Calculated properties

Task: estimate the r²SCAN+rVV10 result for 2D layered perovskite cesium antimony iodide.
Answer: net magnetization 0.00 Bohr magnetons per atom

Task: estimate the DFT (PBE) result for CdCs₃Br₅ (I4/mcm).
Answer: net magnetization 0.00 Bohr magnetons per atom

Q: What does r2SCAN meta-GGA give for PdEuGe (P2₁/c)?
A: The net magnetization is 2.32 Bohr magnetons per atom.

Q: What does r²SCAN+rVV10 give for MoCl₂F (C2/m)?
A: The net magnetization is 0.00 Bohr magnetons per atom.

Task: estimate the r2SCAN meta-GGA result for ZrHo₂CaN₄ (Fmm2) (remark: 4f moments left out).
Answer: net magnetization 0.00 Bohr magnetons per atom

Task: estimate the r²SCAN+U+rVV10 result for thortveitite-type manganese pyroarsenate.
Answer: net magnetization 0.00 Bohr magnetons per atom

Task: estimate the r2SCAN meta-GGA result for CoGdC₂ (Amm2).
Answer: net magnetization 1.75 Bohr magnetons per atom

Task: estimate the r²SCAN+rVV10 result for BaAs₂ (C2/c).
Answer: net magnetization 0.00 Bohr magnetons per atom

Q: What does r2SCAN meta-GGA give for NbY₂LiO₆ (P2₁/c)?
A: The net magnetization is 0.00 Bohr magnetons per atom.

Q: What does r2SCAN meta-GGA give for V2RuN (P63/mmc)?
A: The net magnetization is 0.00 Bohr magnetons per atom.

Task: estimate the optB86b-vdW result for HBrO (Pnma).
Answer: net magnetization 0.00 Bohr magnetons per atom

Task: estimate the r2SCAN meta-GGA result for indium dibromide (I4₁/a).
Answer: net magnetization 0.00 Bohr magnetons per atom